{"compound": "H_i near the a-HfO2/a-In3GaZn2O8 interface", "system": "3.0 Å from interface 1 in a-In3GaZn2O8, bonded to 1 O for q = +1 and to 1 Ga + 1 In for q = -1", "method": "r²SCAN", "remark": "one site in one model; a metastable level in HSE06; the glass itself may hold the carrier; the same calculation in HSE06 missed its lab check", "0/-1 trap level above the valence band edge of amorphous In3GaZn2O8 [eV]": 0.58}
{"compound": "InGaZnO4 in the amorphous phase", "system": "metal atom (of those within 4 Å) whose 1s level changes most at interstitial H (charge +1)", "method": "LAK ΔSCF on r2SCAN geometries", "remark": "not checked against measurements; a learned potential made the glass; without the cell's charged background, about 0.2 eV higher per unit of positive charge; some sites include a lasting rearrangement of the glass", "Ga 2p XPS binding-energy shift from the element's average in the defect-free film (mean over 25 Ga-occupied sites) [eV]": 0.30, "Ga 2p BE shift vs. the defect-free film's Ga mean (lowest of 25 Ga sites) [eV]": -0.15, "Ga 2p binding energy minus its mean over Ga atoms in the defect-free film, highest of 25 sites where the atom in question is Ga [eV]": 0.66, "average Ga 2p chemical shift for gallium bonded to 4 O (17 sites, relative to the mean gallium binding energy in the defect-free film) [eV]": 0.33, "average Ga 2p chemical shift for gallium bonded to 5 O (8 sites, relative to the mean gallium binding energy in the defect-free film) [eV]": 0.23, "In 3d XPS binding-energy shift from the element's average in the defect-free film (mean over 11 In-occupied sites) [eV]": 0.21}